Simulation summary

third intermediate in the aqueous cleavage of the Si-F bond of SiF3-F by NH3, 3 further explicit waters, etchant at 1 mol/L, associative path; at this point: adduct by ωB97M-V/SMD//B3LYP-D4 → WBI of the Si–F bond to the leaving group 0.52, partial charge on the central Si from IAO population analysis 1.99 e, q_IAO(leaving F) -0.60 e
first transition state in the aqueous cleavage of the Si-F bond of Si(OH)3-F by water, 3 further explicit waters, in pure water, associative path; at this point: Si-O forms and 2 H transfers by ωB97M-V/SMD//B3LYP-D4 → WBI of the Si–F bond to the leaving group 0.48, partial charge on the central Si from IAO population analysis 1.92 e, q_IAO(leaving F) -0.67 e, Si-O Wiberg bond order (forming bond) 0.53